Simulation summary

compound, space group, case, theory, remark, critical defect concentration for a 10% drop in κ_L at 300 K [per cm³], critical defect concentration for a 50% drop in κ_L at 300 K [per cm³]
ZnInGaO4, R3m, "P-on-Zn substitution, ordered structure, charge state +3, phonon-carrier scattering neglected, directionally averaged", HSE06 (partly with r2SCAN force constants) + T-matrix and Boltzmann transport, "the same calculation in r2SCAN missed its lab check on dopants that give free carriers; the defect's scattering is probably a little low; the real, disordered material conducts heat much less well", 1.6e+19, 3.3e+20
ZnO, -, "Fe at an interstitial site, defects with charge +2 and 4 unpaired electrons, no phonon scattering by free carriers, mean over crystal directions", PBEsol (partly with r2SCAN force constants) + T-matrix and Boltzmann transport, the same calculation in r2SCAN missed its lab check on dopants that give free carriers; the defect's scattering is probably a little low; leaves out scattering by the defect's spin or reorientation; sensitive to a small gap between the defect's levels, 1e+19, 1.5e+20